Simulation summary

TlIn$_{2}$NpCl$_{6}$ [C2/m]
functional: r²SCAN+U
site moments (Np): 3.69 μB

MnN$_{2}$F$_{2}$ [C2/m]
functional: r²SCAN+rVV10
site moments (Mn): 4.27 μB
site moments (F): 0.09 μB